Simulation summary

Br5LiNp [C2/c, #15]
functional: r2SCAN+rVV10 shifted to the HSE06 gap
refractive index (589 nm, 59° from c): 1.89
index of refraction along b at a wavelength of 589 nm: 1.95
index of refraction at 31° to the a-axis for a wavelength of 589 nm: 1.97

AgZn2WO6 [P1]
functional: r2SCAN shifted to the HSE06 gap
refractive index (589 nm, 51° from c): 2.29
index of refraction at 47° to the a-axis for a wavelength of 589 nm: 2.98
RI at 589 nm (vibration direction 40° from b): 4.05

Ni(SO4)2 [R3]
functional: r2SCAN+U shifted to the HSE06 gap
n⊥c (λ = 589 nm): 1.82
nc(589 nm): 1.87

C22H30Cl4N8Pd [P-1, #2]
functional: r2SCAN+rVV10 shifted to the HSE06 gap
589 nm index of refraction with vibration direction approximately normal to (100): 1.61
refractive index (589 nm, 32° from c): 1.74
RI at 589 nm (vibration direction 31° from b): 1.81